First-principles data

| formula | system | functional | remark | lower bound on log10(r$_{uptake}$ on Cu(111) / r$_{uptake}$ on SiO$_{2}$) at 150 °C | lower bound on log10(r$_{uptake}$ on Cu(111) / r$_{uptake}$ on SiO$_{2}$) at 250 °C | upper limit of log10 of the uptake rate on Cu(111) over that on SiO$_{2}$ at 150 °C | upper limit of log10 of the uptake rate on Cu(111) over that on SiO$_{2}$ at 250 °C |
|---|---|---|---|---|---|---|---|
| pristine Cu(111) compared to a-SiO$_{2}$ with a surface OH density of 4.1 per nm² | initial uptake of trichloro(cyclopentadienyl)hafnium after the inhibitor butanethiol (100 Pa; a full layer wherever it stays), 10 Pa precursor partial pressure | transition-state theory on r²SCAN+rVV10 (no better than guessing on published processes) | this method missed its lab check on sticking probabilities; first steps on ideal surfaces, not a film's selectivity; one patch of a glass that a learned potential made; the limits are for a further step that takes 1 s or no time; the slab has a lower form; this approach missed its lab check on selectivity; uptake on Cu(111) is rough; uptake on SiO2 may be too low | -46.0 | -37.0 | -41.5 | -33.3 |